DFT results

monoclinic Ag₂FeSnSe₂S₂ (Pc, No. 7) was studied in TM (remark: not the ground state; doubtful: it includes the strain energy of another functional's geometry), where its energy of mixing ΔE_mix (reference states: Ag₂FeSnSe₄ and Ag₂FeSnS₄, both in space group Pmn21) equals -0.545 meV/atom.
Within r2SCAN meta-GGA, monoclinic Ag₄Fe₂Sn₂Se₇S (Pm, No. 6) (remark: not the ground state; doubtful: it includes the strain energy of another functional's geometry) is found to have an energy of mixing ΔE_mix (reference states: Ag₂FeSnSe₄ and Ag₂FeSnS₄, both in space group Pmn21) of -0.059 meV/atom.